Simulation summary

Compound & Symmetry & Case & Functional & Remark & Result \\
\hline
Cl4 Cu2 Zn1 & No. 121 & - & HSE06 & - & average volume per atom 23.0 Å^3/atom \\
Al3 Cu2 Ni2 & No. 107 & - & PET-OMat-S (machine-learned potential) & - & average volume per atom 12.4 Å^3/atom \\
Ba2 Cu3 Ni1 Si2 & No. 156 & - & MACE-MPA-0 (machine-learned potential) & - & bulk elastic modulus 53 GPa \\
Ca4 F4 S1 Te1 & No. 65 & +2.4% uniaxial deformation along [010] & HSE06 & - & calculated VBM–CBM gap 3.22 eV \\
Ge1 Mg1 O3 & No. 11 & - & rSCAN & - & electron effective mass 0.39 mₑ \\
Be2SnSiPAs3 & P1 & - & PBEsol & - & E$_f$ -0.20 eV per atom \\
Re2 S7 Te1 Ti2 & No. 6 & using the W$_2$Re$_2$S$_7$Te cell parameters & HSE06+D3(BJ) & - & calculated VBM–CBM gap 0.00 eV \\
InGa5Al2P2As6 & Fmm2 & -1.5% biaxial strain in the (001) plane & PBEsol & - & average volume per atom 22.3 Å^3/atom \\
L12 VPd$_3$ & - & (001) biaxial strain, ε = -0.5% & rSCAN & doubtful: the cells may be in different spin or electronic states, so their differences needn't come from the stated change & net magnetization 0.36 μB/atom \\
Ge3 Si5 W4 & No. 8 & +3.6% (010) biaxial strain, out-of-plane dimension fixed & AM05 & - & calculated VBM–CBM gap 0.00 eV \\
Ga2TaBiO8 & Cmmm & at 6 GPa & PBEsol & - & average volume per atom 11.0 Å^3/atom \\
KCaBi & P4/nmm & - & PBEsol & - & calculated VBM–CBM gap 0.92 eV \\
Rb2AgCrI6 & P-3m1 & - & r2SCAN & - & net magnetization 0.30 μB/atom \\
Ag1 In3 Sb2 Te2 & No. 115 & - & PET-MAD-S 1.6 (machine-learned potential) & - & G$_{Hill}$ 14.79 GPa; Young's modulus (Voigt–Reuss–Hill average) 39.74 GPa; c$_{11}$ 69.54 GPa; c$_{12}$ 22.43 GPa; c$_{13}$ 35.86 GPa; c$_{33}$ 53.40 GPa \\
In1 Pd2 Sn1 & No. 123 & - & HSE06 & - & calculated VBM–CBM gap 0.00 eV \\
Ca2 Ir3 Si1 & No. 166 & - & PBEsol & - & E$_f$ -0.62 eV per atom \\
Au4 Pd1 & No. 71 & - & PBEsol & - & lowest zone-centre optic mode frequency (negative when imaginary) 54.36 1/cm \\
In3GaAl3P7 & R3m & - & GFN1-xTB (tight binding) & - & average volume per atom 23.5 Å^3/atom \\
Co1 Hf4 Ni3 Si4 & No. 6 & - & MACE-MPA-0 (machine-learned potential) & without LO-TO splitting & top zone-centre optical mode 388 1/cm \\
Al2 In1 Po4 Tl1 & No. 125 & - & AM05 & - & calculated VBM–CBM gap 0.00 eV \\
Ta2MoCo9 & R3m & - & EAM (force field) & - & c$_{44}$ 52.94 GPa; Voigt-Reuss-Hill Poisson ratio ν$_{VRH}$ 0.370; longitudinal sound velocity v$_l$ (polycrystalline) 4.900 km/s; v$_t$ (polycrystal) 2.225 km/s; Debye temperature Θ$_D$ from the average sound velocity 324.4 K \\
Li1 O4 Re1 & No. 110 & - & PBEsol & - & static k value 4.9 \\
K1 P3 Zn4 & No. 166 & - & MACE-MPA-0 (machine-learned potential) & - & c$_{44}$ 18.49 GPa; Voigt-Reuss-Hill Poisson ratio ν$_{VRH}$ 0.282; longitudinal sound velocity v$_l$ (polycrystalline) 4.353 km/s; v$_t$ (polycrystal) 2.398 km/s; Debye temperature Θ$_D$ from the average sound velocity 290.1 K \\
Ca2 H1 P1 & No. 129 & - & PET-OMat-S (machine-learned potential) & - & c$_{44}$ 29.72 GPa; Voigt-Reuss-Hill Poisson ratio ν$_{VRH}$ 0.238; longitudinal sound velocity v$_l$ (polycrystalline) 6.239 km/s; v$_t$ (polycrystal) 3.656 km/s; Debye temperature Θ$_D$ from the average sound velocity 451.3 K \\